Simulation summary

We ran r2SCAN+D4 on Bi$_2$AsS$_2$ (P$\bar{1}$, triclinic) and found that its calculated E$_g$ is 0.9 eV.